DFT results

When GeHF3 (space group P63) (at 8 GPa) is calculated with HSE06+BSE, the binding energy of the lowest direct exciton is 2.206 eV, the energy of the lowest bright exciton is 6.795 eV and the refractive index at 589 nm with excitons is 1.646.
We ran DFT (r2SCAN) on InGa6N4As3 (space group R3m) (+0.5% equibiaxial strain in (0001)) and found that its calculated band gap is 0.00 eV.
When LaF3 (space group P6_3/mmc) is calculated with SCAN, the hole mass (harmonic mean over directions) is 1.310 m_e.
We ran hybrid DFT (HSE06) on Hf2Co2Ag (space group P4/mbm) and found that its density of states within about 0.2 eV of the Fermi level is 0.504 states/eV per atom.
We ran DFT (r2SCAN) on Mg3P2O8 (space group Cmce) (-2% equibiaxial strain in (001)) and found that its energy relative to the unstrained cell is 7.487 meV/atom and its mean in-plane stress, positive in tension is -5.985 GPa.
We ran PBEsol+DMFT on Y2Co5P2 (space group P4/mmm) (+1.5% equibiaxial strain in (001)) and found that its largest lasting moment of a d shell in the paramagnet is 0.527 μB, its largest instantaneous moment of a d shell is 1.481 μB and its mass enhancement of the quasiparticles is 1.632.
When NbTa2Fe3 (space group P4/mmm) is calculated with PBEsol+DMFT, the largest lasting moment of a d shell in the paramagnet is 0.898 μB, the largest instantaneous moment of a d shell is 1.876 μB and the mass enhancement of the quasiparticles is 2.240.
We ran DFT (r2SCAN) on Zr6CO2 (space group P-31m) and found that its elastic constant C33 is 286.1 GPa, its elastic constant C44 is 58.04 GPa, its Poisson's ratio (Hill average) is 0.315, its longitudinal speed of sound in a polycrystal is 6.219 km/s, its transverse speed of sound in a polycrystal is 3.229 km/s and its elastic Debye temperature is 424.8 K.
We ran hybrid DFT (HSE06) on Pt2FePd (space group Imm2) and found that its density of states within about 0.2 eV of the Fermi level is 0.392 states/eV per atom, its spin polarisation near the Fermi level is -36.13 % and its largest spin moment on one atom is 3.689 μB.
We ran DFT-PBEsol on In4Al3Sb7 (space group R3m) (R3m order with 29% unlike pairs) and found that its formation energy is -0.08 eV per atom.
We ran DFT (r2SCAN) on TiGe (space group Cmmm) (lattice parameters set to TiSi values) and found that its density of states within about 0.2 eV of the Fermi level is 0.476 states/eV per atom.
When MnCoPd2Ni2 (space group P2/m) (ε = +1.5% along [010], all other strain components zero) is calculated with DFT-PBEsol, the mean distance to the nearest neighbour is 2.533 Å, the shortest distance from Ni to its first shell of neighbours is 2.509 Å and the longest distance from Ni to its first shell of neighbours is 2.883 Å.
We ran r2SCAN+D3(BJ) on AlGaS2Se (space group Cmc2_1) (+1.6% equibiaxial strain in (010)) and found that its volume is 20.9 Å³ per atom.
When C6H2B2Cl2Se4 (space group P-1) is calculated with r2SCAN+D3(BJ) (remark: doubtful), the hole mass (harmonic mean over directions) is 3.505 m_e.
When Rb2ScSbTe4 (space group P2/m) is calculated with DFT (r2SCAN), the lattice constant a is 7.730 Å, the lattice constant b is 4.420 Å, the lattice constant c is 8.824 Å, the density is 4.873 g/cm³, the mean distance to the nearest neighbour is 3.164 Å and the β of the conventional cell is 106.6 °.
We ran HLE16 on AlAsO4 (space group C2221) (-3% biaxial strain in the (001) plane) and found that its mean electron effective mass is 0.89 electron masses.